Simulation summary

K2BaGe4B14N14 (P1)
functional: DFT-r2SCAN
volume: 15.1 Å³ per atom